Ca2AuSn [P4/mmm, tetragonal]
functional: DFT-r2SCAN
calcium electric field gradient (Vzz): -0.66 ×10²¹ V/m²
Ca quadrupolar asymmetry parameter ηQ: 0.00
unsigned quadrupole coupling constant (QCC) of Ca: 0.653 MHz
position of the highest-frequency peak in the calcium NQR spectrum: 0.140 MHz
tin electric field gradient (Vzz): -22.4 ×10²¹ V/m²
Sn quadrupolar asymmetry parameter ηQ: 0.00

MnWO4 [C2/c]
functional: r2SCAN+U+rVV10
manganese electric field gradient (Vzz): -4.14 ×10²¹ V/m²
Mn quadrupolar asymmetry parameter ηQ: 0.70
unsigned quadrupole coupling constant (QCC) of Mn: 33.0 MHz
position of the highest-frequency peak in the manganese NQR spectrum: 9.17 MHz
tungsten electric field gradient (Vzz): -34.3 ×10²¹ V/m²
W quadrupolar asymmetry parameter ηQ: 0.43

ScB2C [Pbam, orthorhombic]
functional: DFT-r2SCAN
scandium electric field gradient (Vzz): -2.12 ×10²¹ V/m²
Sc quadrupolar asymmetry parameter ηQ: 0.16
unsigned quadrupole coupling constant (QCC) of Sc: 11.3 MHz
position of the highest-frequency peak in the scandium NQR spectrum: 2.41 MHz
carbon electric field gradient (Vzz): 1.08 ×10²¹ V/m²
C quadrupolar asymmetry parameter ηQ: 0.21

CeRu2Ge2 [I4/mmm]
functional: DFT-r2SCAN
ruthenium electric field gradient (Vzz): 3.24 ×10²¹ V/m²
Ru quadrupolar asymmetry parameter ηQ: 0.00
unsigned quadrupole coupling constant (QCC) of Ru: 36.0 MHz
position of the highest-frequency peak in the ruthenium NQR spectrum: 10.8 MHz
germanium electric field gradient (Vzz): 7.45 ×10²¹ V/m²
Ge quadrupolar asymmetry parameter ηQ: 0.00

Cs2LiScBr6 [R-3m, rhombohedral]
functional: r2SCAN+rVV10
scandium electric field gradient (Vzz): -0.127 ×10²¹ V/m²
Sc quadrupolar asymmetry parameter ηQ: 0.00
unsigned quadrupole coupling constant (QCC) of Sc: 0.676 MHz
position of the highest-frequency peak in the scandium NQR spectrum: 0.145 MHz

Y2PdAl6 [P-3m1, trigonal]
functional: DFT-r2SCAN
aluminum electric field gradient (Vzz): 1.16 ×10²¹ V/m²
Al quadrupolar asymmetry parameter ηQ: 0.77
unsigned quadrupole coupling constant (QCC) of Al: 4.10 MHz
position of the highest-frequency peak in the aluminum NQR spectrum: 1.13 MHz

NiSc2TiO6 [R3, rhombohedral]
functional: r2SCAN+U
nickel electric field gradient (Vzz): -0.034 ×10²¹ V/m²
Ni quadrupolar asymmetry parameter ηQ: 0.00
unsigned quadrupole coupling constant (QCC) of Ni: 0.134 MHz
position of the highest-frequency peak in the nickel NQR spectrum: 0.067 MHz
titanium electric field gradient (Vzz): 1.42 ×10²¹ V/m²
Ti quadrupolar asymmetry parameter ηQ: 0.00

VRhPdZn [P4mm, tetragonal]
functional: DFT-r2SCAN
vanadium electric field gradient (Vzz): 0.84 ×10²¹ V/m²
V quadrupolar asymmetry parameter ηQ: 0.10
unsigned quadrupole coupling constant (QCC) of V: 1.06 MHz
position of the highest-frequency peak in the vanadium NQR spectrum: 0.227 MHz
rhodium electric field gradient (Vzz): 3.63 ×10²¹ V/m²
Rh quadrupolar asymmetry parameter ηQ: 0.22

Ba2ScRuO6 [Fm-3m, cubic]
functional: DFT-r2SCAN
oxygen electric field gradient (Vzz): 6.40 ×10²¹ V/m²
O quadrupolar asymmetry parameter ηQ: 0.03
unsigned quadrupole coupling constant (QCC) of O: 3.96 MHz
position of the highest-frequency peak in the oxygen NQR spectrum: 1.19 MHz

YMg2Pd5 [I4/mmm]
functional: DFT-r2SCAN
yttrium electric field gradient (Vzz): -1.72 ×10²¹ V/m²
Y quadrupolar asymmetry parameter ηQ: 0.00
magnesium electric field gradient (Vzz): -0.47 ×10²¹ V/m²
Mg quadrupolar asymmetry parameter ηQ: 0.00
unsigned quadrupole coupling constant (QCC) of Mg: 2.26 MHz
position of the highest-frequency peak in the magnesium NQR spectrum: 0.678 MHz

Rb2OsI2Br4 [Fmmm]
functional: r2SCAN+rVV10
rubidium electric field gradient (Vzz): 1.11 ×10²¹ V/m²
Rb quadrupolar asymmetry parameter ηQ: 0.95
unsigned quadrupole coupling constant (QCC) of Rb: 3.57 MHz
position of the highest-frequency peak in the rubidium NQR spectrum: 2.03 MHz
iodine electric field gradient (Vzz): 55.8 ×10²¹ V/m²
I quadrupolar asymmetry parameter ηQ: 0.22

VNiGa [I4mm, tetragonal]
functional: DFT-r2SCAN
vanadium electric field gradient (Vzz): 2.19 ×10²¹ V/m²
V quadrupolar asymmetry parameter ηQ: 0.28
unsigned quadrupole coupling constant (QCC) of V: 2.76 MHz
position of the highest-frequency peak in the vanadium NQR spectrum: 0.586 MHz
nickel electric field gradient (Vzz): -0.67 ×10²¹ V/m²
Ni quadrupolar asymmetry parameter ηQ: 0.07

SrYPt2Zn2 [P-3m1, trigonal]
functional: DFT-r2SCAN
strontium electric field gradient (Vzz): -5.68 ×10²¹ V/m²
Sr quadrupolar asymmetry parameter ηQ: 0.00
unsigned quadrupole coupling constant (QCC) of Sr: 41.9 MHz
position of the highest-frequency peak in the strontium NQR spectrum: 6.98 MHz
yttrium electric field gradient (Vzz): -1.49 ×10²¹ V/m²
Y quadrupolar asymmetry parameter ηQ: 0.00

NbV2In [P4/mmm]
functional: DFT-r2SCAN
niobium electric field gradient (Vzz): 7.43 ×10²¹ V/m²
Nb quadrupolar asymmetry parameter ηQ: 0.00
unsigned quadrupole coupling constant (QCC) of Nb: 57.5 MHz
position of the highest-frequency peak in the niobium NQR spectrum: 9.58 MHz
vanadium electric field gradient (Vzz): -2.20 ×10²¹ V/m²
V quadrupolar asymmetry parameter ηQ: 0.00

Li2CaThTe4 [P2/m, monoclinic]
functional: r2SCAN+rVV10
calcium electric field gradient (Vzz): 0.43 ×10²¹ V/m²
Ca quadrupolar asymmetry parameter ηQ: 0.02
unsigned quadrupole coupling constant (QCC) of Ca: 0.422 MHz
position of the highest-frequency peak in the calcium NQR spectrum: 0.090 MHz
thorium electric field gradient (Vzz): -11.5 ×10²¹ V/m²
Th quadrupolar asymmetry parameter ηQ: 0.34

HfCu4Zn4 [I4/mmm, tetragonal]
functional: DFT-r2SCAN
hafnium electric field gradient (Vzz): -15.1 ×10²¹ V/m²
Hf quadrupolar asymmetry parameter ηQ: 0.00
unsigned quadrupole coupling constant (QCC) of Hf: 1233 MHz
position of the highest-frequency peak in the hafnium NQR spectrum: 264 MHz
copper electric field gradient (Vzz): -2.15 ×10²¹ V/m²
Cu quadrupolar asymmetry parameter ηQ: 0.30

AuRhF6 [C2/m, monoclinic]
functional: r2SCAN+rVV10
rhodium electric field gradient (Vzz): 7.31 ×10²¹ V/m²
Rh quadrupolar asymmetry parameter ηQ: 0.92

CaLaCu2Si2 [P-3m1, trigonal]
functional: DFT-r2SCAN
calcium electric field gradient (Vzz): -1.06 ×10²¹ V/m²
Ca quadrupolar asymmetry parameter ηQ: 0.00
unsigned quadrupole coupling constant (QCC) of Ca: 1.05 MHz
position of the highest-frequency peak in the calcium NQR spectrum: 0.225 MHz
lanthanum electric field gradient (Vzz): -3.90 ×10²¹ V/m²
La quadrupolar asymmetry parameter ηQ: 0.00

Ba5Nd8Mn4O21 [I4/m, tetragonal]
functional: r2SCAN+U
manganese electric field gradient (Vzz): 3.69 ×10²¹ V/m²
Mn quadrupolar asymmetry parameter ηQ: 0.11
unsigned quadrupole coupling constant (QCC) of Mn: 29.4 MHz
position of the highest-frequency peak in the manganese NQR spectrum: 8.81 MHz

Y2CuGa3 [P3m1, trigonal]
functional: DFT-r2SCAN
copper electric field gradient (Vzz): 4.58 ×10²¹ V/m²
Cu quadrupolar asymmetry parameter ηQ: 0.00
unsigned quadrupole coupling constant (QCC) of Cu: 24.3 MHz
position of the highest-frequency peak in the copper NQR spectrum: 12.2 MHz

MgVO(AsO4) [P212121, orthorhombic]
functional: DFT-r2SCAN
magnesium electric field gradient (Vzz): -3.51 ×10²¹ V/m²
Mg quadrupolar asymmetry parameter ηQ: 0.55
unsigned quadrupole coupling constant (QCC) of Mg: 16.9 MHz
position of the highest-frequency peak in the magnesium NQR spectrum: 4.81 MHz
vanadium electric field gradient (Vzz): 9.80 ×10²¹ V/m²
V quadrupolar asymmetry parameter ηQ: 0.30

Hf2TiNbN [P4/mmm, tetragonal]
functional: DFT-r2SCAN
nitrogen electric field gradient (Vzz): -1.35 ×10²¹ V/m²
N quadrupolar asymmetry parameter ηQ: 0.00
unsigned quadrupole coupling constant (QCC) of N: 0.667 MHz
position of the highest-frequency peak in the nitrogen NQR spectrum: 0.500 MHz

CaLa2PtAl3Ge2 [Amm2, orthorhombic]
functional: DFT-r2SCAN
calcium electric field gradient (Vzz): 0.82 ×10²¹ V/m²
Ca quadrupolar asymmetry parameter ηQ: 0.65
unsigned quadrupole coupling constant (QCC) of Ca: 0.811 MHz
position of the highest-frequency peak in the calcium NQR spectrum: 0.166 MHz
lanthanum electric field gradient (Vzz): -3.17 ×10²¹ V/m²
La quadrupolar asymmetry parameter ηQ: 0.88

C24H26Co [P-1]
functional: r2SCAN+rVV10
cobalt electric field gradient (Vzz): 12.4 ×10²¹ V/m²
Co quadrupolar asymmetry parameter ηQ: 0.38
unsigned quadrupole coupling constant (QCC) of Co: 126 MHz
position of the highest-frequency peak in the cobalt NQR spectrum: 26.5 MHz